Formula & Space group & System & Theory & Result \\
\hline
TaNb2Mo & Immm & on the lattice of HfNb2Mo & vdW-DF3-opt1 & density of states within about 0.2 eV of the Fermi energy 0.999 states/eV per atom; Fermi velocity averaged over the Fermi surface 4.649 10⁵ m/s \\
SrIrGa$_3$ & I4mm, #107 & - & HSE06 & density of states within about 0.2 eV of the Fermi energy 0.432 states/eV per atom \\
Sr2Ir2GaSn & P4mm & - & MS2 & density of states within about 0.2 eV of the Fermi energy 0.531 states/eV per atom \\
Y$_3$GaO & Pm$\bar{3}$m, #221 & - & HISS & density of states within about 0.2 eV of the Fermi energy 0.520 states/eV per atom; polycrystalline shear modulus in the Voigt-Reuss-Hill approximation 52.83 GPa; VRH Young's modulus 133.1 GPa; single-crystal elastic constant C11 164.9 GPa; single-crystal elastic constant C12 55.88 GPa; single-crystal elastic constant C44 51.73 GPa \\
HfNb$_2$ & Cmmm, #65 & - & SCAN & density of states within about 0.2 eV of the Fermi energy 1.298 states/eV per atom \\
CoNiAgIr & Pmm2, #25 & -0.5% uniaxial strain along [010] & MS-PBEl & density of states within about 0.2 eV of the Fermi energy 0.886 states/eV per atom; Fermi velocity averaged over the Fermi surface 3.107 10⁵ m/s; spin polarization near E$_F$ -38.91 %; largest single-site spin moment (m$_{max}$) 2.065 Bohr magnetons; total energy per atom referenced to zero strain 0.340 meV per atom; tension-positive uniaxial stress -1.175 GPa \\
Heusler ZrPd$_2$Al & Fm$\bar{3}$m, #225 & +2% biaxial strain in the (001) plane & SCAN & density of states within about 0.2 eV of the Fermi energy 0.621 states/eV per atom; Fermi velocity averaged over the Fermi surface 4.367 10⁵ m/s; total energy per atom referenced to zero strain 4.861 meV per atom; mean in-plane stress (negative in compression) 2.705 GPa \\
alpha-Ti & - & -1.6% uniaxial strain along [1-100] & HSE06 & density of states within about 0.2 eV of the Fermi energy 0.555 states/eV per atom; Fermi velocity averaged over the Fermi surface 4.230 10⁵ m/s \\
Y$_2$RuMg & P4/mmm, #123 & - & LDA & density of states within about 0.2 eV of the Fermi energy 0.742 states/eV per atom; Fermi velocity averaged over the Fermi surface 3.278 10⁵ m/s \\
Li$_2$PtSb & F$\bar{4}$3m, #216 & - & PBEsol & density of states within about 0.2 eV of the Fermi energy 0.300 states/eV per atom; Fermi velocity averaged over the Fermi surface 8.319 10⁵ m/s; ħω_p (directional average) 6.124 eV; direction-averaged resistivity scaling figure of merit (ρ$_{0λ}$) 11.48 10⁻¹⁶ Ω m² \\
Ga3AlN2As2 & R3m & - & LDA & density of states within about 0.2 eV of the Fermi energy 0.134 states/eV per atom \\
VZrCN & P4/nmm, #129 & on the lattice of VTiCN & PBEsol & density of states within about 0.2 eV of the Fermi energy 0.460 states/eV per atom \\